According to GGA-PBEsol, the band of the bend of OH bonded to two Hf (mixed with the wag of OH2 bonded to Hf; bend of OH bonded to Hf; the lower in wavenumber of 2 such; 5 modes per cell) on hydroxylated m-HfO₂(1̄11) with 2.3 terminal OH, 2.3 bridging OH and 2.3 adsorbed H₂O per nm² (1.3 nm² supercell) (remark: not checked against measurements; rough, from few k-points) has an infrared intensity (per cell, summed over both in-plane directions) of 530 km/mol.
At the r2SCAN+rVV10//rev-vdW-DF2 level, SiHF_ad → SiF_ad + H_ad on PtSi (011) (Si-terminated, axes b < a < c) (remark: not checked against measurements) shows a reaction energy (each species adsorbed separately) of -0.54 eV.
At the r2SCAN+rVV10//rev-vdW-DF2 level, the formation of CHC* and H* from C₂H₂* on the Ni/Si-terminated NiSi(111) slab at an initial coverage of 13.0 Si* per nm² (1.16 nm² surface supercell) (remark: not checked against measurements) shows a reaction energy (each species adsorbed separately) of 0.60 eV.
At the PBE0-D3(BJ)//ωB97X-D3(BJ) level, the gas-phase dissociative ionization e⁻ + SiMe2(OSiMe3)2 → CH3Si(O)(CH3)OSi(CH3)3 + SiMe3⁺ + 2 e⁻ (parent molecule: octamethyltrisiloxane) (remark: not checked against measurements) shows a thermochemical threshold energy at 0 K of 11.88 eV.
At the ωB97X-D3(BJ) level, gaseous GaMeBr⁻ (singlet, anion of: bromo(methyl)gallium) shows a Hirshfeld charge on the Ga atom of -0.12 e, a Hirshfeld charge on the methyl ligand of -0.38 e and a Hirshfeld charge on the Br atom of -0.50 e.
At the r²SCAN level, H at the coincidence interface of Cu(111) with C-terminated 3C-SiC(-1-1-1) (one solute atom per 0.72 nm², matched at 13:9 surface cells, rotated by 13.9°, SiC strained by -1.4% and -1.4%) (remark: not checked against measurements; an idealized interface, with no sites tried inside the SiC) shows a segregation energy from an interstitial site in bulk Cu (negative if bound) (most stable site) of -0.48 eV.
According to ωB97M-V//r2SCAN+rVV10, tetrakis(ethylmethylamido)hafnium adsorbed on a full inhibitor layer of (dimethylamino)trimethylsilane (bound by SiMe3(NMe2) + H* → SiC3H9* + C2H7N; 2.8 per nm²) on amorphous SiO2 with 4.1 OH per nm² (1.45 nm² cell) (remark: not checked against measurements; one patch of a glass that a learned potential made; the slab has a lower form) has a molecular adsorption energy (negative if bound) of -0.90 eV.
At the r²SCAN level, an In atom (bonded to 6 O; 2.21 Å from the defect) at an O vacancy (charge +2; the missing O was bonded to 4 In; nearest metals In at 2.1 Å, In at 2.2 Å, In at 2.3 Å, In at 2.3 Å and In at 3.4 Å) in non-crystalline In-Zn oxide of metal composition In:Zn = 5:1 (remark: not checked against measurements; a learned potential made the glass; includes a lasting rearrangement of the glass; without the cell's charged background, about 0.2 eV higher per unit of positive charge; with the core hole its sign may differ) shows an initial-state In 1s binding-energy shift (relative to its element's mean in the defect-free film) of 0.12 eV and an initial-state In 1s binding-energy shift (relative to the same atom without the defect) of 0.14 eV.